rev-vdW-DF2 run on CaSnCl4 [C2/m] finished: effective mass of electrons = 0.86 m0
r2SCAN run on PtPd2Zn6 [C2/m] finished: V/N = 14 Å³ per atom